Calculated properties

HSE06@PBE gives 6H-SiC (under biaxial strain of +2% in the (0001) plane) a calculated band gap of 2.85 eV. Experiment gives unstrained SiC (6H, P63mc) a band gap of 3.03 eV (300 K).
GGA-PBE predicts that Fe3CoNi (space group Fmm2) has a calculated band gap of 0.00 eV.